Simulation summary

Q: What does LDA give for F6 Ga1 Ni1 in R-3 (no spin) (remark: doubtful: it includes the strain energy of another functional's geometry)?
A: The total energy minus that of the run with ferromagnetic starting moments is 183.4 meV per Ni atom.